At the B3LYP-D4/C-PCM level, the transition state in the aqueous cleavage of the Hf-O bond of Hf(OH)3-OHf(OH)3 (a cluster model of HfO2) by OH⁻ (1 further explicit water, etchant at 1 mol/L, hydrolysis; at this point: Hf-O breaks) shows a Hf–O distance to the leaving group of 3.285 angstrom and an imaginary-mode frequency νi (magnitude) of 73 cm^-1.
According to scalar-relativistic r²SCAN, an isolated neutral Tc–In atom pair (lowest state found, E_int/Vnn, with Vnn the nuclear repulsion energy) (remark: not checked against measurements; r2SCAN's free Tc atom has a configuration that isn't the lowest in CCSD(T)) has a screening function at r = 1.8 Å of 0.000407, a screening function at r = 2 Å of 9.21e-05, a screening function at r = 2.2 Å of -6.21e-05 and a screening function at r = 2.4 Å of -0.000127.